Calculated properties

Q: What does GGA-PBE give for Cu3CSe (Amm2) (uniaxial strain ∥ [010]: -0.8%)?
A: The a-axis lattice constant is 3.992 angstrom, the cell length b is 6.085 angstrom, the lattice constant c is 5.364 angstrom, the volumetric mass density is 7.176 g/cm^3, the average nearest-neighbor distance ⟨dNN⟩ is 2.119 angstrom and the shortest center-to-vertex distance in the Cu coordination polyhedron is 2.014 angstrom.

Q: What does PET-OMat-S (machine-learned potential) give for MgGeN2 (P3m1) (at a pressure of 6 GPa)?
A: The cell volume per atom is 11.8 A^3/atom.

Q: What does GGA-PBE give for Ca2ZrSnO6 (Amm2) (remark: doubtful: it includes the strain energy of another functional's geometry)?
A: The formation energy is -2.64 eV/atom.

Task: estimate the SCAN result for HfZr5N6 (P-6m2).
Answer: mean density of states in a window of roughly ±0.4 eV centred on EF 0.257 states/eV per atom

Task: estimate the MACE-MPA-0 (machine-learned potential) result for a 2D form of HfSTe (biaxially strained in plane by +3.6%).
Answer: elastic strain energy 20.21 meV per atom and average in-plane stress σ2D (+ tensile, − compressive) 2.021 N/m

Task: estimate the HSE result for a 2D form of HfPtSe10.
Answer: theoretical electronic band gap 0.00 eV

Q: What does GGA-PBE give for MgHgNF (P3m1)?
A: The bulk elastic modulus is 67 GPa.

Q: What does GGA-PBE give for LiBiGe2O6 (P4/mmm) (at a pressure of 9 GPa)?
A: The minimum optical phonon frequency ω_min at the Γ point (imaginary modes negative) is -222.7 cm^-1.